Within r2SCAN molecular dynamics, the recoil ejection of F from the surface of dimerized Si(100) (2×1) with a single F chemisorbed on every dimer atom (kick 25° from the outward normal at a random open azimuth to the F atom, which has 1 F-Si bond to the surface and is outermost, 1.18 nm² cell at 0 K) (remark: not checked against measurements) is found to have an estimated asymptotic outward kinetic energy of F for an initial recoil energy of 7.344 eV of 0.01 eV, an estimated asymptotic outward kinetic energy of F for an initial recoil energy of 7.748 eV of 0.41 eV and an estimated asymptotic outward kinetic energy of F for an initial recoil energy of 9.164 eV of 1.74 eV.